1. YScPd in Pnma, #62: DFT (r2SCAN) density 5.81 g/cm³, energy above competing phases -10 meV/atom, cohesive energy 4.74 eV/atom, states at Fermi level 1.07 per eV per atom
2. rock-salt ZrN in Fm-3m, #225: DFT (r2SCAN) (remark: metallic, and in good metals electrons carry most of the heat) electronic thermal conductivity by Wiedemann Franz at 300 K 50.00 W/(m K), Debye mean of the sound speeds 5.13 km/s, highest sound speed in any direction 8.75 km/s, lowest sound speed in any direction 4.16 km/s, acoustic impedance of a polycrystal 58.6 MRayl, least lattice thermal conductivity at 300 K by Cahill's model 1.39 W/(m K)
3. Y2Hf4O11 in P-1, #2: DFT (PBE) density 8.21 g/cm³, cohesive energy 7.50 eV/atom
4. Li3Lu3As4 in R-3m, #166: DFT (r2SCAN) magnetic moment 0.0 μB per atom
5. beta-CsBiS2: HSEsol volume 33 Å³ per atom
6. Cs2KBiF6 in I4/m: DFT (r2SCAN) calculated band gap 5.5 eV
7. ilmenite-type NiMnO3 in R-3, #148: r²SCAN+U density 5.67 g/cm³
8. Cd3(AsO4)2 in P-1, #2: DFT (r2SCAN) bulk modulus 50 GPa
9. NbNi5I2 in I4/mmm, #139: r²SCAN+rVV10 largest atomic moment 0.48 μB, magnetisation 0.00 T, size of the spin polarisation at Fermi level 0.0 %, lead of parallel spins over the best other order -16.6 meV per magnetic atom
10. SrTh2O2N2 in R-3m, #166: G0W0 with the Bethe-Salpeter equation (from r²SCAN) (remark: estimated for the indirect exciton, with the direct one at 3.19 eV) calculated optical gap by G0W0 and the Bethe-Salpeter equation 2.78 eV
11. In2BiPo2 in P-3m1, #164: r²SCAN+rVV10 shear modulus 11 GPa, Young's modulus 30 GPa
12. Cu2B2S3 in Cmcm, #63: hybrid DFT (HSE06) calculated band gap 1.5 eV
13. KPb2AcO6 in Pmn21: DFT (r2SCAN) (remark: the crystal is unstable) energy to give off O2 -0.14 eV per molecule
14. (N2)(S8)2(NS4Cl)(AsCl3) in P1, #1: r²SCAN+D4 density 1.96 g/cm³, energy above competing phases 78 meV/atom
15. ZrIrBe4 in F-43m, #216: DFT (r2SCAN) calculated band gap 0.0 eV
16. hexagonal V2N: DFT (PBE) formation energy -1.0 eV per atom; vs expt.: formation enthalpy -264.5 kJ/mol, or -0.9138 eV/atom (298 K)